α-aluminum oxide [R-3c, No. 167], carbon–lanthanum complex (C_Al–La_Al), charge -1, atom: O with 1 C at 1.38 Å, 2 Al at 1.95 Å and 1 La at 2.20 Å, 1.4 Å from the defect
functional: HSE06 ΔSCF on r2SCAN geometries
remark: such values missed their lab check
ΔBE(O 1s) vs. defect-free bulk: 0.82 eV

amorphous indium gallium oxide with an atomic In:Ga ratio of 1:5, O atom (of a hydroxyl; neighbours Ga at 2.00 Å (which has 5 O), In at 2.17 Å (6 O), In at 2.43 Å (5 O); H at 0.981 Å; 0.98 Å from the defect) at an O vacancy holding two H (charge +2; as one H on metal and a hydroxyl; the missing O was bonded to 3 Ga; nearest metals Ga at 1.9 Å, Ga at 2.2 Å, Ga at 2.3 Å, In at 3.5 Å and Ga at 3.7 Å)
functional: LAK ΔSCF on r2SCAN geometries
remark: a learned potential made the glass; without the cell's charged background, about 0.2 eV higher per unit of positive charge
O 1s core-level binding energy shift relative to the O average in the defect-free film: 1.50 eV

Br-for-H exchanged 4H-SiC(000-1) (12.2 per nm²) starting from one H on every top C, removal of one surface atom as SiBr4(g), 0.98 nm² cell
functional: RPBE//r2SCAN+rVV10
remark: not checked against measurements; a rebuilt layer, which a real surface needn't reach; an upper bound; on the hexagonally stacked one of this polytype's two terraces
E_rem, lowest value among the sites found, any ligands sourced from the surface: -4.29 eV

polar Pca2₁ phase of HfO2 with 6.25 cat.% Sc and compensating vacancies on 1.56% of O sites, (001) film at -2% biaxial strain, one quasi-random Hf30Sc2O63 cell, uniform polarization reversal with the polar and spacer layers swapping roles
functional: r2SCAN
remark: not checked against measurements
polarization reversal barrier: 73.5 meV per formula unit
end-point energy difference of the switching path (final minus initial) at fixed dopant arrangement: 17.2 meV per formula unit
spontaneous polarization Ps (half the switched charge along c): 54.4 μC/cm2

m-hafnia, carbon–lithium complex (C_O–Li_i), charge +1, on the O site with 4 Hf at 2.14 to 2.25 Å
functional: r2SCAN
remark: such values missed their lab check, which had only other elements; the frozen core may make Hf's shifts 10 to 20% too large
initial-state Hf 4f BE shift vs. pristine bulk (one atom, 3.9 Å from defect center): 0.60 eV

tetragonal SrTiO3(001) with a SrO top layer, originally bare, after O-to-Cl substitution of 7.4 O per nm² at 2 Cl per replaced O, 1.21 nm² cell
functional: r2SCAN+rVV10
remark: a rebuilt layer, which a real surface needn't reach
average Bader charge before modification on lifted surface Sr bonded to 5 added Cl: 1.61 e
mean Bader charge on the modified surface, lifted Sr bonded to 5 added Cl: 1.64 e

HZO [Pc, No. 7], yttrium–vacancy complex (Y_Zr–V_O), polar orthorhombic phase, Hf and Zr in alternate (001) planes, charge +2, spin 1/2, on the O site with 1 Hf and 2 Zr at a mean 2.11 Å, about C1 symmetry, nucleus: O with 2 Hf at 2.03 to 2.19 Å and 1 Zr at 2.15 Å, 4.97 Å from the atom with the most spin
functional: DD-PBE0 on HSE06 geometries
isotropic ¹⁷O HFCC: -3.46 MHz
anisotropic part b of the ¹⁷O hyperfine interaction (A∥ = a_iso + 2b): -4.04 MHz
¹⁷O quadrupole coupling constant: 1.63 MHz
integrated spin magnetization in the atom's Voronoi volume: 0.023 electrons

β-Si3N4(0001) with 6.0 NH2 and 6.0 NH per nm², band of the twist of NH2 bonded to Hf and Si (mixed with the wag of NH2 bonded to Hf and Si; the higher in wavenumber of 2 such; one mode per cell) at the reacting site before the step N-H* + N-Hf(NH2)3* → (N)2Hf(NH2)2* + NH3 (earlier: HfCl4 binds at N-H and loses Cl as HCl, then NH3 replaces the grafted group's Cl with NH2, releasing HCl (three times)), 1.5 nm² cell
functional: PBEsol
remark: such values missed their lab check in r2SCAN+rVV10
harmonic wavenumber: 1009 cm-1

Rh atom inserted into amorphous La2Si2O7, Fermi level at mid-gap
functional: r2SCAN
remark: not checked against measurements; a learned potential made the glass
lowest-energy charge state: 1 e

amorphous In-Ga-Zn-O (In:Ga:Zn = 2:1:3), Zn atom (bonded to 4 O and 1 H; to 4 O without the defect; 1.69 Å from the defect) at interstitial H (charge -1; as H on metal; nearest metals Zn at 1.7 Å, Zn at 1.7 Å, Zn at 2.6 Å, Zn at 2.7 Å and Zn at 3.0 Å)
functional: LAK on r2SCAN geometries
remark: such values missed their lab check; a learned potential made the glass; usually not the lowest form at this charge; includes a lasting rearrangement of the glass
⁶⁷Zn quadrupolar coupling constant C_Q: -17.7 MHz

initially bare amorphous InGaZnO4, then modified (added HF: 7.7 per nm²), recoil ejection of H2O from the surface, kick along the outward normal to the group H2O as a whole, which has 1 O-Zn bond to the surface and whose O lies 0.65 Å below the highest atom, 1.16 nm² cell at 0 K, one trajectory after a recoil of 1.765 eV
functional: r2SCAN molecular dynamics
remark: may be off, as the trajectory didn't conserve energy well; a learned potential made the glass
potential energy change ΔV at 133.3 fs along the trajectory: 1.36 eV
potential energy change ΔV at 158.8 fs along the trajectory: 1.39 eV

hydrogen-terminated Ge(110) surface, neutral Se atom on Ge's site, 1.36 nm² cell
functional: r2SCAN+rVV10
remark: includes a rearrangement of the surface
mean Se–host bond distance with Se in the 2nd atomic layer: 2.52 Å

hydroxylated In2O3 (bixbyite) (111), 3.4 bridging OH/nm^2, reaction O-H* + SnI4 → O-SnI3* + HI (first ligand exchange), 1.78 nm² cell
functional: r2SCAN+rVV10
bond distance of the new Sn-O bond in the product state: 2.10 Å

initially bare Cu2O(111), after replacing 2.4 O per nm² by 2 Cl each, reaction O(surface) + 2 HCl(g) → 2 Cl(surface) + H2O(g), 1.24 nm² cell
functional: r2SCAN+rVV10
remark: not checked against measurements; a rebuilt layer, which a real surface needn't reach
ΔEr averaged over coverage from 0 to this value: -2.74 eV
average reaction energy from 0.8 per nm² to this coverage: -2.50 eV

diamond-cubic germanium [Fd-3m, No. 227], cadmium at a substitutional site (Cd_Ge), at the measured lattice, charge 0, spin 1, about C3v symmetry, nucleus: Ge with 3 Ge at 2.41 to 2.44 Å and 1 Cd at 2.57 Å, with the most spin, mean of 3 alike
functional: PBEsol on HSE06 geometries
remark: probably depends on the cell's size; sensitive to the k-mesh; the isotropic part lacks core polarization
a_iso(⁷³Ge): -7.19 MHz
⁷³Ge axial hyperfine parameter b (defined by A∥ = a + 2b): -3.04 MHz

[Ag(C2H3O2)(H2O)2] = [Ag(C2H3O2)(OH)]⁻ + H2O + H⁺ in water, ligand, in any protonation state: acetate
functional: ωB97M-V/SMD//B3LYP-D4 with no outer waters and a literature proton hydration energy
remark: this method missed its lab check; the method's mean absolute error on like measurements is 4.1 log units
pKa (25 °C): 9.6
standard Gibbs free energy of reaction at 25 °C: 54.6 kJ/mol

Sn at the Σ3 (112)[1-10] symmetric tilt grain boundary (coherent twin) in bcc W, substituting for W, 8.13 solute atoms per nm²
functional: r2SCAN + Landauer transport
remark: this method missed its lab check on pure metals' clean boundaries; may not be converged
increase in resistance-area product over the clean boundary: 1.22 fΩ m²
resistance-area product: 2.22 fΩ m²
average probability of electron reflection: 65.0 %
G/A (Landauer): 0.2932 ×10¹⁵ S/m²

an O vacancy near the interface of amorphous HfO2 on amorphous In2O3, 3.7 Å into the amorphous In2O3 from interface 1, at a site bonded to 3 In
functional: r2SCAN
remark: one site in one model; a metastable level in HSE06; the glass itself may hold the carrier; the same calculation in HSE06 missed its lab check
defect level (+1/0) above EV of a-In2O3: 0.92 eV

the reaction SiH2F* → SiHF* + H* on Ni/Si-terminated NiSi(010) (axes b < a < c)
functional: rev-vdW-DF2
remark: the saddle has no imaginary mode on a rigid slab; the barrier may be too low, as DFT didn't follow the whole path
silicon-hydrogen distance in the activated complex (bond being broken): 2.86 Å
net adsorbate charge at the transition state from Bader analysis: -0.78 e
change in forward activation energy on including zero-point energy: 0.02 eV

niobium disilicide [P6222, No. 180], gallium diffusing by the vacancy mechanism, on Si's site, paired with a vacancy of Si
functional: PBEsol on r2SCAN geometries
remark: not checked against measurements; activation energies built on it missed their lab check
Em in the (001) plane: 0.77 eV
upper limit on the migration energy for diffusion in all three dimensions: 0.86 eV
maximum saddle-point energy of the dopant-moving jumps, with the lowest dopant–vacancy pair as zero: 0.63 eV

molybdenum mononitride [Pnma, No. 62], Na dissolved, rich limits set by the pure elements or spontaneous vacancies, ignoring other compounds
functional: RPBE on r2SCAN geometries
remark: the same calculation in r2SCAN missed its lab check; the perfect host can distort, which makes this less sure; this route is in doubt
Q (V_Mo mechanism, equilibrium, Mo-rich, from the most stable site): 2.96 eV
N-rich equilibrium activation enthalpy of diffusion via V_Mo, with its most stable site as the zero of energy: 2.52 eV

wurtzite aluminum nitride [P63mc, No. 186], calcium–zinc complex (Ca_Al–Zn_Al), charge 0, spin 1, about C1 symmetry, nucleus: Al with 4 N at 1.86 to 1.88 Å, 5.32 Å from the atom with the most spin
functional: HSE06
aluminum-27 nuclear quadrupole coupling eQV_zz/h: -3.69 MHz
η_EFG: 0.82
integrated spin magnetization in the atom's Voronoi volume: -0.001 electrons
Ns↑ − Ns↓ in the atom's PAW sphere: -0.003 electrons
p-orbital spin population in the atom's PAW sphere: -0.006 electrons
atomic d spin population ρd (PAW sphere): 0.004 electrons

tungsten(VI) oxide [P21/c, No. 14], ruthenium at an interstitial site (Ru_i)
functional: r2SCAN with HSE06 band edges
remark: a lower state may be missing; less sure for a partly filled d or f shell; an unsure finite-size correction; the host's gap is unsure
(+6/+5) charge transition level above the VBM: 0.97 eV
(+6/+5) charge transition level below the CBM: 2.14 eV
(+5/+4) charge transition level above the VBM: 1.68 eV
(+5/+4) charge transition level below the CBM: 1.43 eV

clean (100) facet of the cubic polymorph of TaN (distorted structure), surface Ta atom (bonded to 5 N, and to N of the adsorbate; 0.5 Å below the adsorbate-free surface's top heavy atom; one of 3 alike) beside intact adsorbed Zr(NEtMe)4, coverage 0.65 per nm²
functional: RPBE ΔSCF on r2SCAN+rVV10 geometries
remark: its lab check passed, but had no case like this; the thin slab distorts; the surface is metastable, as it has a lower form; the slab is probably too thin, so it may be 0.4 eV off; its calibration, in a metal, may not carry over
Ta 4f7/2 core-level binding energy relative to EF (calibrated against one experimental peak): 23.82 eV

homogeneous gas reaction Sn(CH3)4 + CH3 → Sn(CH2)(CH3)3 + CH4 (abstraction route)
functional: ωB97X-D3(BJ)
net atomic charge of Sn in the first product by Hirshfeld partitioning: 0.51 e
interatomic distance R(C-H) of the newly created bond in the second product: 1.10 Å
C–H Mayer bond order in the second product (new bond): 1.00
Hirshfeld (stockholder) charge on the second product's C atom: -0.17 e

rock-salt magnesia, boron–titanium complex (B_Mg–Ti_Mg), charge -1, Cs symmetry
functional: RPBE at r2SCAN's lattice
length of the defect's B-O bond: 1.400 Å

OH adsorbed on Mo(110) precovered with 5.3 I per nm², 1.12 nm² cell
functional: rev-vdW-DF2
remark: the layer rearranges into a higher form than its reference, and a lower one may exist
shortest O-Mo distance (adsorbate O, surface Mo): 2.10 Å
O–H bond distance in the adsorbate: 0.97 Å

CuAu-I AlAs2Ga, cerium replacing gallium (Ce_Ga), an ordered alloy
functional: HSE06
remark: not checked against measurements
stable dopant charge state q (the only one): 0.00 e

zinc-blende gallium(III) arsenide [F-43m, No. 216], palladium replacing gallium (Pd_Ga), charge 0, spin 3/2, about Td symmetry, nucleus: As with 4 Ga at 2.45 to 2.46 Å, 10.12 Å from the atom with the most spin, mean of 12 alike
functional: r2SCAN on HSE06 geometries
remark: the ground state is unsure
⁷⁵As nuclear quadrupole coupling constant: 1.20 MHz
integrated spin magnetization in the atom's Voronoi volume: 0.009 electrons

F at the position of one O atom in amorphous HfO2 between Ru(0001) electrodes, 4.0 Å from the electrode's outer plane at interface 1, in the amorphous HfO2, at a site bonded to 3 Hf, 10.5×10¹³ per cm²
functional: r2SCAN
remark: one site in one model; the defect moves or rebonds away from this site; only its sign was checked against measurements
ΔΦe, positive for increasing effective work function: -0.06 eV

wurtzite ZnO [P63mc], Ag on Zn's site next to a vacancy of Zn, charge 0, spin 1/2, about Cs symmetry, nucleus: O with 4 Zn at 1.98 Å, 2.98 Å from the atom with the most spin
functional: HSE06
isotropic ¹⁷O HFCC: -4.44 MHz
anisotropic part b of the ¹⁷O hyperfine interaction (A∥ = a_iso + 2b): -5.87 MHz
integrated spin magnetization in the atom's Voronoi volume: 0.031 electrons
Ns↑ − Ns↓ in the atom's PAW sphere: 0.001 electrons
p-orbital spin population in the atom's PAW sphere: 0.029 electrons

bare Ir(111) facet, reaction TiCl4 → TiCl3* + Cl* (dissociative adsorption), 1.02 nm² cell
functional: transition-state theory on r2SCAN+rVV10
remark: this method missed its lab check on barriers; a lower path may exist
log10 k (s⁻¹) for barrier crossing from the adsorbed state, 100 °C: 8.5
log10 k (s⁻¹) for barrier crossing from the adsorbed state, 200 °C: 9.4
log10 k (s⁻¹) for barrier crossing from the adsorbed state, 300 °C: 10.1
log10 k (s⁻¹) for barrier crossing from the adsorbed state, 400 °C: 10.5